AlPdMg$_4$ [I422, no. 97] was studied in r2SCAN, where its quadrupole coupling size (Pd) equals 56.7 MHz, its highest NQR line (Pd) equals 17.0 MHz, its field gradient Vzz (Al) equals -2.21 ×10²¹ V/m², its field gradient's asymmetry (Al) equals 0.00, its quadrupole coupling size (Al) equals 7.84 MHz and its highest NQR line (Al) equals 2.35 MHz.

Within r²SCAN+U, WTaCaO$_6$ [P4$_2$nm, no. 102] is found to have a quadrupole coupling size (Ta) of 2063 MHz, a highest NQR line (Ta) of 419 MHz, a field gradient Vzz (W) of -6.74 ×10²¹ V/m² and a field gradient's asymmetry (W) of 0.15.

Mn$_3$BrCl$_7$ [P3m1, no. 156] was studied in r²SCAN+U+rVV10, where its quadrupole coupling size (Br) equals 21.3 MHz and its highest NQR line (Br) equals 10.7 MHz.

ordered Cs$_{0.5}$Rb$_{0.5}$FeBr$_4$ [P$\bar{1}$, no. 2] was studied in r²SCAN+U+rVV10, where its quadrupole coupling size (Rb) equals 10.3 MHz, its highest NQR line (Rb) equals 5.55 MHz, its field gradient Vzz (Fe) equals -1.01 ×10²¹ V/m² and its field gradient's asymmetry (Fe) equals 0.79.

Within r2SCAN, KMoO$_6$P [Fddd, no. 70] is found to have a quadrupole coupling size (Mo) of 3.69 MHz, a highest NQR line (Mo) of 0.985 MHz, a field gradient Vzz (P) of 2.64 ×10²¹ V/m² and a field gradient's asymmetry (P) of 0.96.

Within r2SCAN, Bi$_2$CmTiNbO$_9$ [P2$_1$, no. 4] is found to have a quadrupole coupling size (Nb) of 32.3 MHz and a highest NQR line (Nb) of 5.12 MHz.

Within r2SCAN, GdTcSi [P4/nmm] is found to have a quadrupole coupling size (Tc) of 44.9 MHz, a highest NQR line (Tc) of 7.48 MHz, a field gradient Vzz (Si) of 0.48 ×10²¹ V/m² and a field gradient's asymmetry (Si) of 0.00.

Within r2SCAN, La3PtIn3Ge2 [P-62m] is found to have a quadrupole coupling size (In) of 203 MHz, a highest NQR line (In) of 33.8 MHz, a field gradient Vzz (Ge) of -14.3 ×10²¹ V/m², a field gradient's asymmetry (Ge) of 0.00, a quadrupole coupling size (Ge) of 67.6 MHz and a highest NQR line (Ge) of 11.3 MHz.

CuMg$_2$Ba$_2$P$_3$ [P6$_3$/mmc, no. 194] was studied in r2SCAN, where its quadrupole coupling size (Mg) equals 1.25 MHz, its highest NQR line (Mg) equals 0.374 MHz, its field gradient Vzz (Cu) equals 11.4 ×10²¹ V/m², its field gradient's asymmetry (Cu) equals 0.00, its quadrupole coupling size (Cu) equals 60.6 MHz and its highest NQR line (Cu) equals 30.3 MHz.

Fe$_2$MnTi [P4/mmm, no. 123] was studied in r2SCAN, where its quadrupole coupling size (Mn) equals 7.77 MHz, its highest NQR line (Mn) equals 2.33 MHz, its field gradient Vzz (Fe) equals 2.51 ×10²¹ V/m² and its field gradient's asymmetry (Fe) equals 0.14.

V$_4$MnCuO$_{12}$ [C2, no. 5] was studied in r²SCAN+U, where its quadrupole coupling size (Mn) equals 44.0 MHz and its highest NQR line (Mn) equals 13.0 MHz.

Within r²SCAN+rVV10, In$_2$Tl$_3$KBr$_6$ [C2/m, no. 12] is found to have a quadrupole coupling size (In) of 5.04 MHz and a highest NQR line (In) of 0.781 MHz.

Within r2SCAN, TaMnPd14 [P4/mmm] is found to have a quadrupole coupling size (Mn) of 1.30 MHz and a highest NQR line (Mn) of 0.391 MHz.

Within r2SCAN, SrCuMnSe3 [Cmcm] is found to have a quadrupole coupling size (Cu) of 3.76 MHz, a highest NQR line (Cu) of 1.89 MHz, a field gradient Vzz (Mn) of 1.45 ×10²¹ V/m², a field gradient's asymmetry (Mn) of 0.32, a quadrupole coupling size (Mn) of 11.6 MHz and a highest NQR line (Mn) of 3.40 MHz.

Within r2SCAN, CaCuO2 [P4/mmm] is found to have a quadrupole coupling size (Cu) of 2.21 MHz, a highest NQR line (Cu) of 1.10 MHz, a field gradient Vzz (O) of 11.6 ×10²¹ V/m², a field gradient's asymmetry (O) of 0.39, a quadrupole coupling size (O) of 7.20 MHz and a highest NQR line (O) of 2.10 MHz.

Within r2SCAN, MgCu4 [I4/m] is found to have a quadrupole coupling size (Cu) of 6.71 MHz and a highest NQR line (Cu) of 3.85 MHz.

Within r2SCAN, ZnRhCaGe$_2$ [I$\bar{4}$m2, no. 119] is found to have a quadrupole coupling size (Ge) of 24.4 MHz and a highest NQR line (Ge) of 3.77 MHz.

Within r2SCAN, CuMgBa [P$\bar{6}$2m, no. 189] is found to have a quadrupole coupling size (Mg) of 3.58 MHz and a highest NQR line (Mg) of 0.968 MHz.

Within r2SCAN, Ni6ZnAl [P4/mmm] is found to have a quadrupole coupling size (Al) of 0.630 MHz and a highest NQR line (Al) of 0.189 MHz.

ordered ZnSn$_{0.5}$Si$_{0.5}$As$_2$ [I$\bar{4}$, no. 82] was studied in r2SCAN, where its quadrupole coupling size (As) equals 113 MHz and its highest NQR line (As) equals 61.3 MHz.

AlBaGeH [P3m1, no. 156] was studied in r2SCAN, where its quadrupole coupling size (Al) equals 2.96 MHz, its highest NQR line (Al) equals 0.887 MHz, its field gradient Vzz (Ge) equals -4.60 ×10²¹ V/m², its field gradient's asymmetry (Ge) equals 0.00, its quadrupole coupling size (Ge) equals 21.8 MHz and its highest NQR line (Ge) equals 3.63 MHz.

Ga$_3$Ca$_2$Sr$_2$ [C2/m, no. 12] was studied in r2SCAN, where its quadrupole coupling size (Ca) equals 0.981 MHz and its highest NQR line (Ca) equals 0.210 MHz.

ZrVP$_3$O$_{12}$ [R3c, no. 161] was studied in r2SCAN, where its quadrupole coupling size (V) equals 0.191 MHz, its highest NQR line (V) equals 0.041 MHz, its field gradient Vzz (P) equals 2.41 ×10²¹ V/m² and its field gradient's asymmetry (P) equals 0.81.

MnGe2Te2F2 [P-4m2] was studied in r2SCAN, where its quadrupole coupling size (Ge) equals 14.9 MHz, its highest NQR line (Ge) equals 2.48 MHz, its field gradient Vzz (Te) equals 6.36 ×10²¹ V/m² and its field gradient's asymmetry (Te) equals 0.43.

ordered Sc$_2$In$_{0.5}$Al$_{0.5}$N [P$\bar{6}$m2, no. 187] was studied in r2SCAN, where its quadrupole coupling size (Al) equals 19.3 MHz, its highest NQR line (Al) equals 5.78 MHz, its field gradient Vzz (N) equals 0.35 ×10²¹ V/m², its field gradient's asymmetry (N) equals 0.00, its quadrupole coupling size (N) equals 0.173 MHz and its highest NQR line (N) equals 0.130 MHz.

Sn$_4$Co$_4$Ca$_3$ [I$\bar{4}$3m, no. 217] was studied in r2SCAN, where its quadrupole coupling size (Co) equals 7.09 MHz, its highest NQR line (Co) equals 1.52 MHz, its field gradient Vzz (Sn) equals -20.2 ×10²¹ V/m² and its field gradient's asymmetry (Sn) equals 0.00.

HfGa$_2$MgO$_6$ [R3, no. 146] was studied in r2SCAN, where its quadrupole coupling size (Hf) equals 1501 MHz and its highest NQR line (Hf) equals 322 MHz.

Within r2SCAN, BaNi2Zn [R-3m] is found to have a quadrupole coupling size (Ni) of 16.5 MHz, a highest NQR line (Ni) of 8.23 MHz, a field gradient Vzz (Zn) of 9.75 ×10²¹ V/m², a field gradient's asymmetry (Zn) of 0.00, a quadrupole coupling size (Zn) of 28.8 MHz and a highest NQR line (Zn) of 8.63 MHz.

Within r2SCAN, AlLaBaO$_4$ [P2$_1$2$_1$2$_1$, no. 19] is found to have a quadrupole coupling size (La) of 56.3 MHz, a highest NQR line (La) of 11.8 MHz, a field gradient Vzz (Al) of -1.31 ×10²¹ V/m², a field gradient's asymmetry (Al) of 0.95, a quadrupole coupling size (Al) of 4.65 MHz and a highest NQR line (Al) of 1.24 MHz.

ordered Rb$_{1.5}$K$_{0.5}$ThTe$_3$ [C2/m, no. 12] was studied in r²SCAN+rVV10, where its quadrupole coupling size (Th) equals 781 MHz and its highest NQR line (Th) equals 211 MHz.

Pd8CuAl2 [C2/m] was studied in r2SCAN, where its quadrupole coupling size (Al) equals 3.78 MHz and its highest NQR line (Al) equals 1.11 MHz.

Na2InAsTe4 [P2/m] was studied in r²SCAN+rVV10, where its quadrupole coupling size (As) equals 11.0 MHz and its highest NQR line (As) equals 5.67 MHz.